Computed values

Formula & Space group & System & Method & Remark & Defect formation energy [eV] \\
\hline
tetragonal Ta3Al5 & P4/mmm & neutral tantalum vacancy defect (site 1 of 3), 32-atom supercell, Ta-rich conditions & rSCAN & doubtful: it includes the strain energy of another functional's geometry & 2.1 \\
rhombohedral Al2SeS & R3m & neutral aluminum vacancy defect (site 1 of 4), pure-element reservoirs, 32-atom supercell & MACE-MPA-0+D3(BJ) (machine-learned potential) & - & 2.0 \\
K2Sb4S7 & C2/c & neutral S vacancy (site 1 of 4), 26-atom cell, from the pure elements & r²SCAN & - & 1.6 \\
orthorhombic WMo3Te8 & Pmm2 & neutral hydrogen interstitial, pure-element reservoirs, 24-atom supercell & rev-vdW-DF2 & - & 0.5 \\
monoclinic HfGeZrTiO8 & C2 & neutral oxygen vacancy defect (next to 1 Ti), pure-element reservoirs, 24-atom supercell & r²SCAN & - & 6.2 \\
TaNbN2 & P-6 & neutral Ta vacancy (3-fold site), 36-atom cell, from the pure elements & MACE-MPA-0 (machine-learned potential) & - & 1.9 \\
rhombohedral TiAlC2 & R-3m & neutral titanium vacancy defect, pure-element reservoirs, 28-atom supercell & PET-OMat-S (machine-learned potential) & - & 7.6 \\
monoclinic GeSi5C5Sn & Cm & neutral silicon vacancy defect (site 4 of 5), pure-element reservoirs, 36-atom supercell & PBE & doubtful: it includes the strain energy of another functional's geometry & -1.1 \\
Au2Na & Fd-3m & neutral Au vacancy, 24-atom cell, Na-rich & PET-OMAD-S (machine-learned potential) & - & 0.5 \\
Mo2GaC MAX phase & P6_3/mmc & neutral nitrogen interstitial, pure-element reservoirs, 32-atom supercell & r²SCAN & doubtful: it includes the strain energy of another functional's geometry & 0.2 \\
rhombohedral Ge3Si3N8 & R3 & neutral nitrogen vacancy defect (next to 1 Ge and 2 Si), pure-element reservoirs, 28-atom supercell & r²SCAN & doubtful & 4.5 \\
orthorhombic Ba2SrTi3O9 & Pmm2 & neutral oxygen vacancy defect (site 1 of 6), pure-element reservoirs, 30-atom supercell & optB88-vdW & doubtful: it includes the strain energy of another functional's geometry & 6.3 \\
monoclinic Sc5InN6 & P2/m & neutral antisite indium on the scandium sublattice (site 3 of 3), pure-element reservoirs, 24-atom supercell & PBEsol & doubtful: it includes the strain energy of another functional's geometry & 4.5 \\
Pb2ScNbO6 & Amm2 & neutral Pb vacancy, 30-atom cell, from the pure elements & PBEsol & - & 4.1 \\
Ga5AlAs6 & R3 & neutral As-on-Ga antisite (site 3 of 3), 48-atom cell, from the pure elements & PBE+D3(BJ) & doubtful: it includes the strain energy of another functional's geometry & 1.9 \\
Ti2AlN & P63/mmc & neutral Al vacancy, 32-atom cell, from the pure elements & MACE-MPA-0 (machine-learned potential) & - & 2.6 \\
NbO2 & - & neutral Nb vacancy in a sheet, under +1% of biaxial strain in its plane, 36-atom cell, Nb-rich & PBEsol & doubtful: it includes the strain energy of another functional's geometry & 2.1 \\
orthorhombic In4PAs2Sb & Pmm2 & neutral antisite phosphorus on the antimony sublattice, pure-element reservoirs, 32-atom supercell & WC & doubtful: it includes the strain energy of another functional's geometry & 0.0 \\
ZrTi2GeO8 & Pm & neutral Ge-on-Ti antisite (site 2 of 2), 24-atom cell, from the pure elements & r2SCAN+rVV10 & doubtful: it includes the strain energy of another functional's geometry & 4.8 \\
orthorhombic Rh5Ga2As & Pbam & neutral antisite rhodium on the gallium sublattice, pure-element reservoirs, 32-atom supercell & SevenNet-0 (machine-learned potential) & - & 1.9 \\
orthorhombic Sn2GeSiO8 & Cmm2 & neutral tin vacancy defect (site 1 of 2), pure-element reservoirs, 24-atom supercell & SCAN & doubtful: it includes the strain energy of another functional's geometry & 12.1 \\
trigonal germanium(IV) nitride & P31c & neutral oxygen interstitial, 28-atom supercell, N-rich conditions & SevenNet-0 (machine-learned potential) & - & 1.2 \\
hexagonal Y2SSe2 & P-6m2 & neutral yttrium vacancy defect (6-fold site), 35-atom supercell, -1% in-plane biaxial strain, (0001)-oriented in the ordered crystal's frame, pure-element reservoirs & PBEsol & - & 6.3 \\
orthorhombic Ti2TaNbAl12 & Pmmm & neutral titanium vacancy defect, pure-element reservoirs, 32-atom supercell & PBEsol & - & 2.8 \\